Relaxed structures from a DFT study of interstitial H in amorphous In-Al-Zn oxide (In:Al:Zn = 3:1:2)

They can include metastable forms and reference structures, such as a clean host or a free molecule. Learned potentials proposed many of the starting structures, and made any amorphous part.

A periodic cell (Al11HIn33O88Zn22, charge +1), relaxed in r2SCAN:
155
Lattice="12.4823 0 0 0 12.4823 0 0 0 12.4823" pbc="T T T"
O 0.782 0.666 0.019
O 4.788 4.537 0.032
O 0.133 3.129 0.188
O 2.162 5.457 0.191
Al 7.178 8.687 0.228
In 4.122 9.84 0.365
O 11.011 11.594 0.426
In 12.45 5.154 0.508
O 6.815 6.994 0.504
In 0.724 11.137 0.489
Zn 6.293 3.453 0.647
In 8.674 6.002 0.728
O 2.965 2.413 0.799
O 6.171 9.985 0.84
Al 1.24 2.023 1.015
Zn 9.309 3.16 1.042
Zn 10.315 9.857 1.048
O 3.213 11.576 1.028
O 8.689 8.774 1.112
O 12.47 7.162 1.157
In 2.134 7.523 1.153
Al 9.803 0.272 1.3
O 7.984 0.762 1.317
O 10.483 4.775 1.271
In 4.516 0.849 1.512
In 3.422 4.397 1.607
Zn 7.248 11.302 1.809
O 5.495 2.724 2.241
O 9.205 11.278 2.289
O 10.719 1.344 2.382
O 3.219 9.078 2.362
O 0.407 4.829 2.641
O 3.119 6.306 2.619
O 0.88 1.957 2.73
O 8.316 3.526 2.708
O 8.94 6.686 2.722
O 0.645 11.146 2.651
Al 8.993 8.46 2.835
In 11.329 6.591 2.916
O 10.775 8.745 2.859
O 6.007 12.387 2.897
In 11.417 3.347 2.985
In 7.376 1.68 3.13
In 2.711 10.988 3.121
O 3.409 0.513 3.273
In 12.13 0.438 3.708
O 3.148 3.739 3.689
Zn 3.892 7.856 3.683
Zn 12.092 9.799 3.835
Zn 5.123 3.59 3.953
O 8.148 9.393 4.029
Zn 2.368 1.896 4.124
O 10.539 4.993 4.148
In 8.301 5.088 4.148
In 1.806 5.366 4.135
O 5.999 5.167 4.5
In 9.02 11.301 4.452
O 8.628 0.842 4.609
O 0.142 6.896 4.596
O 11.132 11.31 4.673
In 4.929 0.262 4.759
O 11.46 2.301 4.787
O 6.173 2.121 4.862
O 5.268 8.185 5.037
O 3.442 10.92 5.137
O 2.769 7.047 5.248
O 0.988 9.576 5.222
O 1.104 0.636 5.299
Zn 7.287 8.288 5.346
O 8.313 6.675 5.526
Al 1.216 7.89 5.608
Zn 9.746 2.04 5.656
Zn 11.565 5.328 5.717
O 3.646 1.63 5.763
O 0.861 4.441 5.842
O 8.474 3.713 5.854
In 4.914 6.261 5.896
O 5.938 11.531 6.048
Zn 1.66 11.337 6.088
Al 7.096 2.688 6.248
In 0.391 2.406 6.345
In 4.798 9.819 6.42
Zn 11.168 10.742 6.572
O 9.133 11.147 6.622
Zn 3.977 3.216 6.711
O 10.78 8.868 6.858
O 3.591 5.048 7.131
O 7.017 9.258 7.054
O 5.877 3.294 7.35
In 8.415 5.695 7.317
O 0.772 7.344 7.26
O 7.872 1.504 7.358
O 10.965 1.96 7.367
O 10.766 5.903 7.395
In 7.37 11.943 7.429
Zn 3.297 0.792 7.525
Zn 1.685 5.508 7.464
Zn 8.984 9.286 7.503
O 6.178 6.16 7.569
Al 11.501 7.534 7.647
O 0.152 11.478 7.58
O 2.089 2.369 7.725
O 4.463 8.643 8.108
O 2.958 11.424 8.056
Zn 11.827 0.509 8.449
O 5.15 0.885 8.396
O 8.518 7.487 8.564
O 0.547 4.433 8.651
In 6.457 7.999 8.662
H 1.35 8.174 8.729
Al 6.126 2.305 8.84
In 9.361 2.3 8.789
O 8.428 4.255 8.756
In 4.792 5.263 8.958
Zn 1.338 10.674 8.956
Al 1.392 3.002 9.196
O 6.622 11.189 9.255
O 11.37 7.524 9.419
O 9.314 10.121 9.424
In 11.331 5.308 9.514
O 1.535 8.748 9.513
In 4.543 11.745 9.599
O 2.906 6.195 9.687
O 10.434 0.613 9.827
O 0.441 1.648 9.759
O 5.173 3.445 9.834
O 7.538 1.933 9.91
In 3.633 8.199 10.051
O 5.465 6.886 10.168
O 10.495 3.558 10.266
Al 7.821 10.539 10.325
In 9.449 8.062 10.356
O 2.335 3.63 10.521
O 3.363 0.721 10.566
Zn 8.599 4.505 10.623
O 0.35 11.21 10.594
Zn 1.567 0.308 10.728
O 4.126 10.116 10.761
In 10.618 11.223 10.795
Al 2.014 5.318 10.901
O 0.319 5.971 10.995
O 7.47 8.926 10.965
In 0.104 8.184 11.164
In 11.49 1.975 11.309
In 4.006 2.582 11.324
O 9.515 6.189 11.265
O 10.805 9.173 11.634
O 8.436 11.589 11.556
In 7.689 1.049 11.733
Zn 5.235 6.388 12.087
O 5.648 1.535 12.274
O 3.805 7.798 12.264
O 9.778 1.62 12.412
O 7.925 4.108 12.389
O 1.394 9.222 12.472

A periodic cell (Al11HIn33O88Zn22, charge +1), relaxed in HSE06:
155
Lattice="12.4823 0 0 0 12.4823 0 0 0 12.4823" pbc="T T T"
O 0.825 0.627 0.068
O 4.777 4.564 0.067
O 0.145 3.111 0.182
O 2.145 5.468 0.174
Al 7.195 8.683 0.223
In 4.166 9.842 0.362
O 10.985 11.597 0.405
In 12.459 5.138 0.519
O 6.816 7.002 0.498
In 0.646 11.116 0.482
Zn 6.277 3.464 0.637
In 8.673 6.015 0.729
O 2.972 2.428 0.806
O 6.198 9.973 0.845
Al 1.251 2.012 1.025
Zn 10.286 9.859 1.03
Zn 9.298 3.176 1.054
In 2.119 7.545 1.143
O 8.701 8.744 1.112
O 3.351 11.585 1.057
O 0 7.13 1.192
Al 9.797 0.282 1.298
O 7.984 0.762 1.309
O 10.493 4.778 1.267
In 4.562 0.859 1.526
In 3.38 4.42 1.591
Zn 7.248 11.302 1.821
O 5.552 2.691 2.248
O 3.208 9.082 2.349
O 9.209 11.276 2.276
O 10.741 1.335 2.372
O 0.408 4.792 2.643
O 3.077 6.314 2.605
O 0.678 11.143 2.637
O 0.889 1.95 2.736
O 8.346 3.501 2.746
O 8.943 6.669 2.723
Al 9.012 8.439 2.831
In 11.332 6.573 2.915
O 10.785 8.728 2.855
O 6.032 12.384 2.929
In 11.416 3.333 2.997
In 7.393 1.665 3.144
In 2.752 11.009 3.084
O 3.443 0.525 3.281
In 12.148 0.433 3.7
O 3.164 3.756 3.663
Zn 3.859 7.854 3.681
Zn 12.118 9.793 3.817
Zn 5.145 3.579 3.927
O 8.166 9.379 4.015
Zn 2.388 1.902 4.114
O 10.547 4.985 4.142
In 1.799 5.353 4.124
In 8.316 5.066 4.161
In 9.05 11.28 4.429
O 5.996 5.157 4.509
O 8.645 0.807 4.591
O 0.139 6.873 4.593
O 11.15 11.303 4.651
In 4.936 0.272 4.774
O 11.458 2.278 4.784
O 6.189 2.11 4.88
O 5.247 8.164 5.039
O 3.445 10.898 5.112
O 2.755 7.016 5.247
O 0.977 9.55 5.238
O 1.111 0.634 5.287
Zn 7.277 8.27 5.315
O 8.292 6.645 5.533
Al 1.206 7.866 5.607
Zn 9.743 2.011 5.665
Zn 11.569 5.324 5.714
O 3.652 1.641 5.777
O 0.86 4.417 5.831
O 8.48 3.698 5.859
In 4.918 6.241 5.893
Zn 1.661 11.324 6.069
O 5.882 11.56 6.117
In 0.387 2.385 6.332
Al 7.12 2.661 6.265
In 4.801 9.81 6.4
Zn 11.176 10.719 6.554
O 9.127 11.118 6.59
Zn 4.034 3.209 6.728
O 10.777 8.853 6.864
O 7.008 9.24 7.024
O 3.606 5.035 7.142
O 7.944 1.466 7.326
In 8.401 5.698 7.328
O 0.767 7.329 7.258
O 10.984 1.976 7.38
O 5.919 3.272 7.376
Zn 1.685 5.486 7.433
O 10.768 5.896 7.397
In 7.394 11.928 7.412
Zn 3.28 0.808 7.541
Zn 8.978 9.274 7.494
O 6.154 6.156 7.579
Al 11.499 7.523 7.644
O 0.132 11.491 7.573
O 2.04 2.356 7.731
O 4.463 8.677 8.11
O 2.936 11.446 8.075
O 5.116 0.925 8.447
Zn 11.831 0.526 8.47
O 8.492 7.493 8.565
In 6.437 8 8.632
O 0.571 4.461 8.683
H 1.347 8.18 8.728
In 9.357 2.314 8.779
O 8.455 4.27 8.757
Al 6.096 2.328 8.89
Zn 1.31 10.686 8.949
In 4.764 5.295 8.98
Al 1.381 3.007 9.205
O 6.619 11.202 9.232
O 11.353 7.512 9.414
O 9.304 10.131 9.413
In 11.341 5.312 9.5
O 1.522 8.754 9.508
In 4.529 11.753 9.593
O 2.904 6.221 9.707
O 10.424 0.638 9.835
O 0.431 1.668 9.797
O 7.535 1.955 9.907
O 5.152 3.485 9.856
In 3.63 8.224 10.049
O 5.451 6.922 10.162
O 10.496 3.581 10.258
In 9.434 8.071 10.345
Al 7.81 10.548 10.307
O 2.34 3.64 10.516
O 3.359 0.718 10.586
Zn 8.609 4.526 10.632
O 0.319 11.234 10.586
Zn 1.557 0.326 10.76
O 4.141 10.126 10.762
In 10.595 11.238 10.777
Al 1.99 5.325 10.887
O 0.296 5.982 11.007
O 7.484 8.943 10.969
In 0.084 8.185 11.139
In 11.465 2.009 11.307
In 3.99 2.576 11.329
O 9.483 6.22 11.276
O 8.423 11.613 11.522
O 10.797 9.183 11.605
In 7.693 1.062 11.728
Zn 5.222 6.413 12.093
O 5.658 1.562 12.266
O 3.783 7.827 12.261
O 9.772 1.635 12.415
O 7.926 4.126 12.405
O 1.329 9.222 12.472

A periodic cell (Al11HIn33O88Zn22, charge +1), relaxed in r2SCAN:
155
Lattice="12.4823 0 0 0 12.4823 0 0 0 12.4823" pbc="T T T"
O 0.769 0.669 0.023
O 4.747 4.551 0.023
O 1.341 9.245 0.082
O 0.086 3.125 0.224
O 2.134 5.456 0.198
Al 7.164 8.673 0.221
In 4.099 9.818 0.343
In 12.427 5.167 0.508
O 6.779 6.984 0.502
In 0.689 11.149 0.506
O 10.978 11.562 0.46
Zn 6.251 3.474 0.601
In 8.642 5.996 0.741
O 2.938 2.409 0.818
O 6.155 9.958 0.853
Al 1.212 2.025 1.024
Zn 9.322 3.168 1.04
Zn 10.362 9.769 1.022
O 3.232 11.574 1.028
O 8.69 8.741 1.09
O 12.451 7.141 1.227
In 2.09 7.531 1.171
Al 9.767 0.221 1.292
O 7.959 0.743 1.294
O 10.469 4.777 1.297
In 4.479 0.841 1.496
In 3.388 4.408 1.608
Zn 7.208 11.28 1.809
O 5.464 2.75 2.231
O 9.143 11.257 2.313
O 3.228 9.075 2.369
O 10.62 1.259 2.493
O 0.434 4.777 2.635
O 3.116 6.303 2.618
O 0.836 1.93 2.738
O 8.334 3.513 2.721
O 8.924 6.672 2.732
O 0.654 11.152 2.679
Al 8.978 8.445 2.817
In 11.316 6.576 2.927
O 10.755 8.755 2.861
O 5.991 12.407 2.888
In 7.271 1.726 3.035
In 11.438 3.341 3.026
In 2.726 10.974 3.122
O 3.394 0.516 3.275
H 9.587 1.065 3.661
O 3.143 3.727 3.689
Zn 3.901 7.844 3.675
In 12.179 0.399 3.753
Zn 12.111 9.771 3.84
Zn 5.103 3.579 3.979
O 8.111 9.35 4.013
Zn 2.369 1.901 4.135
In 1.807 5.367 4.139
O 10.56 4.989 4.179
In 8.316 5.085 4.163
O 8.869 0.907 4.364
O 0.177 6.913 4.533
In 9.021 11.202 4.454
O 6.013 5.119 4.563
O 11.126 11.283 4.674
In 4.921 0.251 4.762
O 11.439 2.26 4.814
O 6.25 2.083 4.86
O 5.29 8.169 5.018
O 3.486 10.93 5.135
O 2.795 7.045 5.243
O 1.014 9.58 5.226
O 1.136 0.646 5.338
Zn 7.293 8.248 5.357
O 8.334 6.663 5.541
Al 1.234 7.882 5.595
Zn 11.608 5.367 5.747
O 3.683 1.652 5.758
Zn 9.763 2.133 5.809
O 0.874 4.439 5.837
O 8.485 3.748 5.876
In 4.915 6.27 5.916
O 6.029 11.528 5.984
Zn 1.7 11.318 6.138
Al 7.115 2.711 6.259
In 0.408 2.434 6.361
In 4.859 9.817 6.39
Zn 11.174 10.731 6.58
O 9.113 11.165 6.582
Zn 3.956 3.23 6.734
O 10.764 8.869 6.868
O 3.602 5.053 7.14
O 7.026 9.239 7.05
O 8.077 1.476 7.166
O 0.722 7.262 7.167
In 8.429 5.71 7.349
O 11.023 2.008 7.428
O 5.894 3.236 7.376
O 10.744 5.908 7.408
Zn 3.288 0.789 7.508
Zn 8.975 9.283 7.515
In 7.369 11.977 7.454
Zn 1.72 5.587 7.563
O 6.183 6.155 7.591
O 0.144 11.472 7.592
O 2.126 2.382 7.74
Al 11.523 7.543 7.653
O 2.932 11.437 8.03
O 4.476 8.658 8.072
O 5.164 0.846 8.372
Zn 11.841 0.501 8.474
O 0.543 4.415 8.633
O 8.496 7.492 8.594
In 6.438 8.012 8.689
In 9.363 2.31 8.809
O 8.399 4.238 8.771
Al 6.039 2.298 8.888
Zn 1.304 10.566 8.937
In 4.78 5.284 8.979
Al 1.39 3.001 9.201
O 6.622 11.178 9.238
O 11.343 7.516 9.414
O 9.308 10.136 9.415
In 11.356 5.316 9.509
O 2.873 6.144 9.645
O 1.568 8.81 9.587
In 4.517 11.715 9.58
O 10.417 0.633 9.834
O 0.445 1.644 9.764
O 7.503 1.836 9.824
O 5.115 3.445 9.852
In 3.524 8.224 9.976
O 5.403 6.92 10.174
O 10.49 3.575 10.281
Al 7.814 10.538 10.322
In 9.462 8.064 10.368
O 3.352 0.71 10.556
O 2.286 3.622 10.558
Zn 8.616 4.544 10.626
O 0.297 11.235 10.603
Zn 1.555 0.273 10.716
O 4.237 10.084 10.753
In 10.603 11.229 10.8
Al 1.99 5.326 10.908
O 0.304 5.982 11.003
In 0.183 8.288 11.027
O 7.474 8.927 10.966
In 11.49 1.979 11.306
In 3.949 2.578 11.343
O 9.481 6.2 11.297
O 8.427 11.602 11.547
O 10.831 9.172 11.613
In 7.682 1.064 11.714
Zn 5.168 6.426 12.089
O 3.725 7.795 12.249
O 5.638 1.562 12.267
O 9.79 1.606 12.442
O 7.92 4.077 12.381

A periodic cell (Al11HIn33O88Zn22, charge +1), relaxed in HSE06:
155
Lattice="12.4823 0 0 0 12.4823 0 0 0 12.4823" pbc="T T T"
O 4.742 4.576 0.05
O 0.803 0.634 0.065
O 1.273 9.24 0.088
O 0.105 3.11 0.206
O 2.123 5.466 0.182
Al 7.181 8.671 0.218
In 4.144 9.823 0.338
O 10.956 11.561 0.446
In 12.438 5.152 0.516
O 6.783 6.992 0.498
In 0.627 11.131 0.501
Zn 6.239 3.485 0.596
In 8.641 6.005 0.74
O 2.948 2.42 0.815
O 6.18 9.95 0.855
Al 1.225 2.017 1.026
Zn 10.34 9.765 1.003
Zn 9.309 3.177 1.053
O 8.699 8.72 1.095
O 3.349 11.576 1.05
In 2.081 7.551 1.162
Al 9.765 0.23 1.292
O 7.962 0.748 1.292
O 10.482 4.77 1.296
O 12.466 7.107 1.255
In 4.516 0.857 1.506
In 3.355 4.427 1.588
Zn 7.209 11.281 1.822
O 5.507 2.721 2.235
O 9.147 11.257 2.305
O 3.218 9.078 2.361
O 10.635 1.252 2.492
O 0.438 4.745 2.635
O 3.082 6.309 2.604
O 0.844 1.924 2.735
O 8.93 6.655 2.731
O 0.683 11.153 2.667
O 8.349 3.493 2.752
Al 8.995 8.426 2.816
In 11.315 6.558 2.924
O 10.764 8.741 2.854
O 6.015 12.406 2.917
In 11.443 3.331 3.035
In 7.29 1.712 3.052
In 2.76 10.992 3.085
O 3.424 0.524 3.276
In 12.198 0.396 3.741
H 9.602 1.05 3.666
O 3.154 3.742 3.661
Zn 3.871 7.841 3.676
Zn 12.135 9.767 3.82
Zn 5.117 3.571 3.953
O 8.134 9.336 4.008
Zn 2.386 1.907 4.119
In 1.801 5.357 4.126
O 10.565 4.98 4.173
In 8.326 5.063 4.175
O 8.889 0.881 4.361
In 9.063 11.181 4.43
O 0.168 6.89 4.531
O 6.005 5.108 4.568
O 11.151 11.278 4.657
In 4.922 0.256 4.771
O 11.448 2.247 4.809
O 6.259 2.067 4.87
O 5.266 8.149 5.03
O 3.482 10.913 5.108
O 2.776 7.018 5.239
O 0.999 9.554 5.242
O 1.141 0.647 5.324
Zn 7.28 8.238 5.336
O 8.303 6.633 5.548
Al 1.22 7.859 5.592
Zn 11.611 5.367 5.742
O 3.687 1.66 5.765
Zn 9.772 2.124 5.805
O 0.873 4.416 5.825
O 8.489 3.72 5.875
In 4.919 6.246 5.914
Zn 1.702 11.309 6.123
O 5.959 11.548 6.054
Al 7.124 2.685 6.269
In 0.407 2.414 6.351
In 4.842 9.809 6.379
O 9.109 11.147 6.547
Zn 11.192 10.706 6.563
Zn 3.993 3.221 6.759
O 10.76 8.856 6.874
O 7.024 9.231 7.032
O 8.076 1.451 7.185
O 3.611 5.047 7.151
O 0.709 7.243 7.162
O 11.028 2.017 7.43
O 5.915 3.227 7.386
In 8.417 5.716 7.361
O 10.74 5.9 7.408
In 7.389 11.947 7.436
Zn 3.284 0.802 7.523
Zn 1.711 5.557 7.515
Zn 8.972 9.277 7.512
O 6.16 6.155 7.601
O 0.128 11.485 7.588
O 2.088 2.372 7.742
Al 11.515 7.53 7.651
O 2.919 11.451 8.039
O 4.475 8.691 8.078
O 5.128 0.887 8.427
Zn 11.842 0.514 8.492
O 8.474 7.496 8.597
O 0.56 4.435 8.655
In 6.42 8.012 8.662
In 9.357 2.32 8.802
O 8.418 4.25 8.768
Al 6.043 2.316 8.912
Zn 1.288 10.581 8.936
In 4.757 5.309 9
Al 1.384 3.006 9.207
O 6.625 11.201 9.226
O 11.329 7.503 9.41
O 9.3 10.149 9.405
In 11.366 5.318 9.5
O 1.563 8.827 9.603
In 4.507 11.727 9.58
O 2.881 6.169 9.672
O 10.409 0.654 9.841
O 0.433 1.665 9.793
O 7.51 1.879 9.848
O 5.115 3.475 9.861
In 3.518 8.248 9.976
O 5.395 6.951 10.167
O 10.489 3.595 10.27
Al 7.808 10.548 10.309
In 9.45 8.07 10.359
O 2.301 3.631 10.547
O 3.346 0.707 10.578
Zn 8.618 4.556 10.632
O 0.27 11.261 10.594
Zn 1.542 0.297 10.745
O 4.239 10.099 10.751
In 10.586 11.243 10.787
Al 1.974 5.331 10.897
O 0.287 5.986 11.011
In 0.167 8.288 11.008
O 7.49 8.944 10.971
In 11.466 2.012 11.302
In 3.948 2.571 11.334
O 9.451 6.225 11.305
O 8.42 11.619 11.524
O 10.822 9.181 11.584
In 7.684 1.067 11.716
Zn 5.16 6.45 12.09
O 5.645 1.579 12.262
O 3.712 7.827 12.252
O 9.791 1.615 12.448
O 7.921 4.097 12.399

A periodic cell (Al11HIn33O88Zn22, charge +1), relaxed in r2SCAN:
155
Lattice="12.4823 0 0 0 12.4823 0 0 0 12.4823" pbc="T T T"
O 0.785 0.649 -0.001
O 4.775 4.558 0.017
O 1.39 9.263 0.046
O 0.126 3.119 0.196
O 2.157 5.455 0.186
Al 7.173 8.675 0.249
In 4.113 9.832 0.286
O 10.978 11.579 0.443
In 12.445 5.163 0.471
O 6.795 6.984 0.549
In 0.653 11.133 0.487
Zn 6.273 3.472 0.618
In 8.671 5.993 0.745
O 2.974 2.401 0.777
O 6.163 9.976 0.848
Al 1.252 2.006 0.988
Zn 10.336 9.806 1.019
O 3.311 11.597 0.998
Zn 9.341 3.152 1.058
O 8.689 8.759 1.13
O 0.003 7.157 1.152
In 2.125 7.535 1.151
Al 9.793 0.261 1.323
O 7.983 0.78 1.328
O 10.504 4.766 1.294
In 4.55 0.868 1.508
In 3.39 4.396 1.581
Zn 7.233 11.301 1.81
O 5.516 2.773 2.255
O 3.207 9.098 2.337
O 9.173 11.277 2.314
O 10.707 1.338 2.402
O 0.492 4.819 2.592
O 3.167 6.323 2.623
O 0.879 1.932 2.702
O 8.342 3.553 2.733
O 9.013 6.687 2.734
O 0.658 11.177 2.656
O 10.803 8.771 2.838
In 11.391 6.608 2.88
Al 9.026 8.47 2.851
O 6.027 12.416 2.916
In 11.534 3.331 2.952
In 7.387 1.707 3.137
In 2.741 11.024 3.051
O 3.421 0.55 3.252
O 3.103 3.716 3.642
In 12.131 0.436 3.72
Zn 3.866 7.927 3.684
H 5.552 5.879 3.831
Zn 12.109 9.822 3.822
Zn 5.017 3.511 4.006
Zn 2.348 1.892 4.126
In 1.846 5.387 4.13
O 8.188 9.363 4.077
O 10.699 5 4.161
In 8.597 5.051 4.163
O 0.205 6.92 4.512
In 9.014 11.304 4.467
O 8.604 0.851 4.646
O 5.539 5.315 4.614
In 4.926 0.273 4.748
O 11.127 11.318 4.681
O 11.486 2.316 4.779
O 6.182 2.185 4.857
O 5.258 8.266 5.011
O 3.433 10.955 5.081
O 1.114 0.66 5.301
O 2.76 7.125 5.255
O 0.948 9.599 5.259
Zn 7.256 8.282 5.367
O 8.205 6.597 5.491
Al 1.183 7.909 5.611
O 3.673 1.67 5.749
Zn 9.783 2.012 5.651
O 0.928 4.441 5.833
Zn 11.681 5.381 5.765
O 8.494 3.703 5.856
Zn 1.663 11.348 6.063
O 5.931 11.551 6.054
In 4.661 6.61 6.229
Al 7.109 2.69 6.262
In 0.401 2.433 6.361
In 4.732 9.891 6.435
Zn 11.201 10.711 6.565
O 9.133 11.146 6.633
Zn 3.956 3.244 6.752
O 10.764 8.86 6.87
O 6.988 9.25 7.093
O 3.557 5.056 7.212
O 0.691 7.233 7.166
In 8.399 5.695 7.332
O 7.834 1.511 7.396
O 10.965 1.933 7.356
O 5.876 3.298 7.351
O 10.728 5.897 7.386
In 7.374 11.938 7.438
Zn 3.333 0.762 7.493
Zn 8.975 9.292 7.524
Zn 1.681 5.552 7.577
O 6.188 6.133 7.611
O 0.191 11.469 7.575
O 2.119 2.33 7.734
Al 11.497 7.528 7.662
O 4.392 8.366 7.862
O 3.06 11.344 7.966
O 5.162 0.877 8.401
Zn 11.831 0.477 8.451
O 0.508 4.357 8.61
O 8.519 7.484 8.572
In 6.46 7.985 8.698
Al 6.164 2.284 8.825
In 9.375 2.295 8.794
O 8.422 4.241 8.762
Zn 1.34 10.539 8.895
In 4.821 5.222 9.014
Al 1.394 2.966 9.193
O 6.633 11.176 9.252
O 11.345 7.496 9.422
O 9.303 10.108 9.437
In 11.341 5.296 9.506
O 1.584 8.787 9.565
In 4.555 11.738 9.594
O 2.909 6.117 9.669
O 10.423 0.609 9.819
O 0.436 1.619 9.752
O 5.195 3.398 9.848
O 7.559 1.93 9.926
In 3.53 8.171 9.944
O 5.421 6.92 10.172
O 10.496 3.553 10.274
Al 7.811 10.521 10.341
In 9.467 8.049 10.373
O 3.338 0.674 10.549
O 2.318 3.596 10.527
Zn 8.608 4.489 10.634
O 0.298 11.198 10.57
Zn 1.542 0.238 10.692
O 4.288 10.025 10.669
In 10.599 11.218 10.793
Al 2.013 5.293 10.907
O 0.327 5.95 10.969
In 0.196 8.286 11.026
O 7.481 8.903 10.986
In 11.495 1.961 11.305
In 3.992 2.537 11.303
O 9.485 6.179 11.288
O 10.841 9.163 11.622
O 8.421 11.581 11.568
In 7.706 1.054 11.744
Zn 5.197 6.429 12.099
O 3.756 7.798 12.238
O 5.657 1.549 12.272
O 9.79 1.607 12.423
O 7.941 4.09 12.411

A periodic cell (Al11HIn33O88Zn22, charge +1), relaxed in HSE06:
155
Lattice="12.4823 0 0 0 12.4823 0 0 0 12.4823" pbc="T T T"
O 0.827 0.614 0.045
O 4.77 4.598 0.068
O 1.311 9.258 0.05
O 0.138 3.102 0.184
O 2.141 5.47 0.171
Al 7.197 8.673 0.242
In 4.165 9.841 0.288
O 10.955 11.582 0.42
In 12.453 5.149 0.482
O 6.805 6.992 0.541
In 0.595 11.119 0.486
Zn 6.259 3.49 0.619
In 8.677 6.005 0.741
O 2.98 2.416 0.784
O 6.195 9.965 0.85
Al 1.261 1.998 0.996
Zn 10.316 9.808 0.999
O 3.433 11.599 1.029
Zn 9.33 3.164 1.066
In 2.108 7.564 1.143
O 8.707 8.729 1.126
O 0.014 7.123 1.189
Al 9.788 0.268 1.318
O 7.982 0.778 1.321
O 10.514 4.764 1.288
In 4.592 0.881 1.525
In 3.345 4.422 1.569
Zn 7.234 11.303 1.822
O 5.57 2.74 2.267
O 3.194 9.105 2.334
O 9.18 11.271 2.296
O 10.732 1.327 2.387
O 0.499 4.776 2.591
O 3.115 6.333 2.611
O 0.689 11.175 2.646
O 0.886 1.924 2.706
O 9.028 6.668 2.735
O 8.362 3.531 2.759
Al 9.049 8.45 2.843
O 10.816 8.758 2.833
In 11.393 6.592 2.883
O 6.046 12.414 2.945
In 11.543 3.308 2.961
In 2.775 11.038 3.031
In 7.404 1.691 3.15
O 3.453 0.555 3.262
O 3.117 3.728 3.617
In 12.148 0.426 3.712
Zn 3.838 7.91 3.674
Zn 12.135 9.817 3.806
H 5.572 5.886 3.881
Zn 5.039 3.506 3.981
Zn 2.368 1.895 4.114
In 1.836 5.372 4.12
O 8.205 9.345 4.059
In 8.63 5.02 4.17
O 10.717 4.985 4.152
In 9.044 11.28 4.442
O 0.205 6.896 4.51
O 8.627 0.814 4.615
O 5.488 5.305 4.64
O 11.144 11.309 4.661
In 4.934 0.284 4.766
O 11.482 2.287 4.775
O 6.198 2.177 4.875
O 5.248 8.231 4.993
O 3.449 10.937 5.069
O 1.127 0.653 5.288
O 2.748 7.096 5.264
Zn 7.257 8.246 5.325
O 0.948 9.575 5.267
O 8.178 6.546 5.488
Al 1.175 7.888 5.61
Zn 9.779 1.975 5.667
O 3.683 1.687 5.763
O 0.923 4.414 5.822
Zn 11.683 5.373 5.766
O 8.504 3.686 5.858
Zn 1.673 11.334 6.062
O 5.895 11.579 6.111
In 4.643 6.601 6.238
In 0.398 2.404 6.345
Al 7.136 2.663 6.279
In 4.773 9.865 6.387
Zn 11.207 10.686 6.549
O 9.125 11.113 6.597
Zn 4.013 3.246 6.772
O 10.757 8.839 6.862
O 6.98 9.216 7.05
O 3.562 5.046 7.241
O 0.677 7.214 7.16
O 7.936 1.47 7.344
In 8.377 5.689 7.338
O 10.99 1.947 7.369
O 5.922 3.27 7.38
O 10.72 5.886 7.386
In 7.403 11.932 7.422
Zn 3.314 0.789 7.51
Zn 1.667 5.519 7.533
Zn 8.968 9.28 7.51
O 6.156 6.125 7.628
O 0.162 11.477 7.567
O 2.069 2.327 7.737
Al 11.485 7.512 7.654
O 4.39 8.391 7.846
O 3.012 11.391 7.998
O 5.133 0.918 8.448
Zn 11.837 0.49 8.473
O 0.521 4.389 8.646
O 8.494 7.483 8.567
In 6.441 7.983 8.666
In 9.372 2.308 8.784
O 8.436 4.249 8.763
Al 6.123 2.316 8.886
Zn 1.317 10.563 8.899
In 4.784 5.265 9.054
Al 1.38 2.977 9.201
O 6.625 11.174 9.215
O 11.329 7.489 9.411
O 9.293 10.12 9.418
In 11.343 5.305 9.503
O 1.577 8.809 9.576
In 4.539 11.745 9.58
O 2.909 6.152 9.704
O 10.414 0.634 9.826
O 0.427 1.642 9.788
O 7.55 1.938 9.913
O 5.171 3.446 9.881
In 3.52 8.205 9.947
O 5.407 6.97 10.17
O 10.492 3.574 10.265
Al 7.799 10.53 10.316
In 9.453 8.058 10.357
O 2.326 3.611 10.519
O 3.34 0.672 10.571
Zn 8.612 4.509 10.639
O 0.27 11.23 10.561
Zn 1.534 0.263 10.723
O 4.287 10.046 10.671
In 10.578 11.234 10.774
Al 1.986 5.304 10.896
O 0.302 5.963 10.984
In 0.176 8.293 10.999
O 7.498 8.922 10.986
In 11.469 1.994 11.302
In 3.973 2.529 11.312
O 9.459 6.207 11.29
O 8.405 11.607 11.526
O 10.828 9.175 11.587
In 7.705 1.067 11.738
Zn 5.184 6.463 12.112
O 3.74 7.838 12.248
O 5.663 1.579 12.27
O 9.782 1.619 12.423
O 7.941 4.109 12.424
